{"formula": "InGaZnO₄ in the amorphous phase", "case": "O atom (bonded to 2 In, 1 Ga and 1 Zn; to 1 In, 1 Ga and 1 Zn without the defect; 3.99 Å from the defect) at an O vacancy holding one H (charge -1; as H on metal; the missing O was bonded to 1 In, 2 Ga and 1 Zn; nearest metals Ga at 2.0 Å, Zn at 2.0 Å, Ga at 2.2 Å, In at 2.4 Å and Zn at 3.3 Å)", "xc": "r²SCAN", "remark": "not checked against measurements; a learned potential made the glass; it may ionize in a larger cell; metals trap two of the electrons, and in HSE06 such forms are almost never as stable as charge +1; without the cell's charged background, about 0.2 eV higher per unit of positive charge; with the core hole its sign may differ", "initial-state contribution to the O 1s binding energy shift from the average over O atoms in the defect-free film [eV]": 0.17, "initial-state ΔBE(O 1s) vs. the same atom without the defect [eV]": 0.37}